Simulation summary

| Compound | Space group | Case | Theory | Remark | Result |
|---|---|---|---|---|---|
| NiClI | R3m | 2D form, 2-layer | PBE+D3(BJ) | - | mean distance to the nearest neighbour 2.531 Å; height between the outermost atoms 8.907 Å; mean spacing of the layers 6.082 Å |
| beta-tin-type indium(III) antimonide | - | (100) facet, film thickness 11.6 Å | PBEsol | - | mean distance to the nearest neighbour 3.018 Å; distance between the film's outermost nuclei 9.521 Å; shortest distance between two atoms 3.016 Å |
| TaNbP2 | Imm2 | (100) facet, film thickness 10.0 Å | PBE | - | mean distance to the nearest neighbour 2.501 Å; distance between the film's outermost nuclei 8.402 Å; shortest distance between two atoms 2.461 Å |
| NbS2Br2 | P-1 | sheet, 1 layer | r2SCAN+D3(BJ) | - | mean distance to the nearest neighbour 2.390 Å; height between the outermost atoms 4.056 Å; lattice constant a 6.609 Å; lattice constant b 11.33 Å |
| Ga2AlPAs2 | Imm2 | (010) surface, 8.0 Å film | PBE | - | mean distance to the nearest neighbour 2.414 Å; distance between the film's outermost nuclei 6.567 Å; shortest distance between two atoms 2.356 Å |
| Sb4Se5S | - | sheet | PBEsol | - | mean distance to the nearest neighbour 2.602 Å; height between the outermost atoms 6.889 Å; lattice constant a 3.907 Å; lattice constant b 14.06 Å; mean distance from S to its nearest neighbour 2.487 Å; mean distance from Se to its nearest neighbour 2.637 Å |
| IrPtSi2 | - | (100)-oriented film, approximately 7 Å thick, indexed in the ordered unit cell, with Ni on the outermost Ir sites | LDA | - | mean distance to the nearest neighbour 2.290 Å; height between the outermost atoms 5.038 Å; distance from a replaced site to the nearest atom of the rest of the film 2.211 Å |
| Ga2AlAs3 | P3m1 | (11-20) facet, film thickness 6.0 Å | PBEsol | - | mean distance to the nearest neighbour 2.454 Å; distance between the film's outermost nuclei 4.511 Å; shortest distance between two atoms 2.438 Å |
| YScN2 | P4/mmm | (110) surface, 16.6 Å film | PBE | - | mean distance to the nearest neighbour 2.294 Å; distance between the film's outermost nuclei 14.29 Å; shortest distance between two atoms 2.149 Å |
| In2TeS | - | 2D form | PBEsol | - | mean distance to the nearest neighbour 2.607 Å; height between the outermost atoms 3.916 Å; lattice constant a 5.890 Å; lattice constant b 8.122 Å; mean distance from S to its 3 nearest neighbours 2.545 Å; mean distance from Te to its 3 nearest neighbours 2.855 Å |
| GeO2 | P43212 | (001) surface, 7.3 Å film | PBE | - | mean distance to the nearest neighbour 1.743 Å; distance between the film's outermost nuclei 6.883 Å; shortest distance between two atoms 1.661 Å |
| CoNiSi | F-43m | (110) surface, 9.5 Å film | PBE | - | mean distance to the nearest neighbour 2.296 Å; distance between the film's outermost nuclei 7.710 Å; shortest distance between two atoms 2.266 Å |
| SnPb3Se4 | - | 2D form | PBEsol | - | mean distance to the nearest neighbour 2.770 Å; height between the outermost atoms 2.842 Å; lattice constant a 8.616 Å; lattice constant b 8.629 Å; mean distance from Sn to its 5 nearest neighbours 2.981 Å; mean distance from Pb to its 5 nearest neighbours 2.998 Å |
| CoFe | P-6m2 | (11-20) facet, film thickness 7.3 Å | PBEsol | - | mean distance to the nearest neighbour 2.320 Å; distance between the film's outermost nuclei 6.779 Å; shortest distance between two atoms 2.285 Å |
| SnGeO4 | P-421m | (100) facet, film thickness 4.6 Å | PBEsol | - | mean distance to the nearest neighbour 1.809 Å; distance between the film's outermost nuclei 4.492 Å; shortest distance between two atoms 1.741 Å |
| IrCoSi2 | Pmc21 | (010) facet, film thickness 18.6 Å | PBE | - | mean distance to the nearest neighbour 2.299 Å; distance between the film's outermost nuclei 17.54 Å; shortest distance between two atoms 2.261 Å |
| Ni2GeSi | P21/m | (010) facet, film thickness 5.1 Å | PBE | - | mean distance to the nearest neighbour 2.282 Å; distance between the film's outermost nuclei 3.438 Å; shortest distance between two atoms 2.253 Å |
| CuGaSSe | Cc | (010) facet, film thickness 7.8 Å | PBE | - | mean distance to the nearest neighbour 2.293 Å; distance between the film's outermost nuclei 6.449 Å; shortest distance between two atoms 2.201 Å |
| CoNiGeSi | Pmc21 | (010) facet, film thickness 17.4 Å | PBEsol | - | mean distance to the nearest neighbour 2.264 Å; distance between the film's outermost nuclei 16.20 Å; shortest distance between two atoms 2.192 Å |
| barium monosilicide | Cmcm | (001) facet, film thickness 4.1 Å | PBEsol | - | mean distance to the nearest neighbour 2.817 Å; distance between the film's outermost nuclei 2.545 Å; shortest distance between two atoms 2.294 Å |
| TiNbAlC | P-3m1 | (10-10) facet, film thickness 13.3 Å | PBEsol | - | mean distance to the nearest neighbour 2.278 Å; distance between the film's outermost nuclei 12.01 Å; shortest distance between two atoms 2.025 Å |
| t-hafnium dioxide | - | (100) facet, film thickness 5.3 Å | PBEsol | doubtful | mean distance to the nearest neighbour 2.052 Å; distance between the film's outermost nuclei 3.737 Å; shortest distance between two atoms 2.020 Å |
| CsCl-type ScRu | - | (110) facet, film thickness 9.1 Å | PBE | - | mean distance to the nearest neighbour 2.727 Å; distance between the film's outermost nuclei 6.724 Å; shortest distance between two atoms 2.726 Å |
| MgCu2TiO4 | C2/m | (010) facet, film thickness 4.6 Å | PBE | - | mean distance to the nearest neighbour 1.854 Å; distance between the film's outermost nuclei 3.330 Å; shortest distance between two atoms 1.804 Å |
| CuGaSeTe | Cc | (010) facet, film thickness 4.1 Å | PBEsol | - | mean distance to the nearest neighbour 2.399 Å; distance between the film's outermost nuclei 2.641 Å; shortest distance between two atoms 2.325 Å |
| Ti2NP | R-3m | (11-20) facet, film thickness 4.8 Å | PBE | - | mean distance to the nearest neighbour 2.192 Å; distance between the film's outermost nuclei 3.900 Å; shortest distance between two atoms 2.053 Å |
| NaAlO2 | Pna21 | (010) surface, 7.1 Å film | PBE | - | mean distance to the nearest neighbour 1.868 Å; distance between the film's outermost nuclei 5.880 Å; shortest distance between two atoms 1.687 Å |
| NbBi | I41md | (110) facet, film thickness 6.8 Å | PBE | - | mean distance to the nearest neighbour 2.758 Å; distance between the film's outermost nuclei 5.586 Å; shortest distance between two atoms 2.513 Å |
| hcp elemental silver | - | (11-20) facet, film thickness 5.9 Å | PBE | - | mean distance to the nearest neighbour 2.843 Å; distance between the film's outermost nuclei 4.152 Å; shortest distance between two atoms 2.843 Å |
| bismuth(III) telluride | R-3m | 2D form, 2-layer | PBE+D3(BJ) | - | mean distance to the nearest neighbour 3.095 Å; height between the outermost atoms 17.69 Å; mean spacing of the layers 10.14 Å |
| SnGeSb2 | R3m | (11-20) facet, film thickness 9.7 Å | PBEsol | - | mean distance to the nearest neighbour 2.724 Å; distance between the film's outermost nuclei 7.567 Å; shortest distance between two atoms 2.668 Å |
| niobium diselenide | P63/mmc | 2D form, 1L nanosheet | PBE+D3(BJ) | - | mean distance to the nearest neighbour 2.601 Å; height between the outermost atoms 3.369 Å; lattice constant a 3.434 Å |